Simulation summary

Calculations on monoclinic Cr2O13V4 (P2_1/c, No. 14) with r2SCAN+U yield an average QTAIM atomic volume of Cr of 7.6 Å³, an average QTAIM atomic volume of V of 7.7 Å³ and an average QTAIM atomic volume of O of 16.1 Å³. With DFT (r2SCAN), we obtain for tetragonal Co3La4RuSi4 (P-4m2, No. 115) a Co–Si nearest-neighbor distance of 2.34 Å, a Ru–Si nearest-neighbor distance of 2.37 Å and a La–Co nearest-neighbor distance of 3.03 Å. With DFT (r2SCAN), we obtain for tetragonal Ag2Au8Sb (P4/mmm, No. 123) an average QTAIM atomic volume of Ag of 15.2 Å³, an average QTAIM atomic volume of Au of 19.4 Å³ and an average QTAIM atomic volume of Sb of 22.1 Å³. With DFT (r2SCAN), we obtain for cubic LaPd4Sn12 (Im-3, No. 204) a shear elastic modulus of 17.5 GPa, an elastic modulus (E) of 48.8 GPa, a Poisson's ratio (μ) of 0.40, a ρ of 7.83 g/cm3, a K of 79.7 GPa and an AU of 0.93.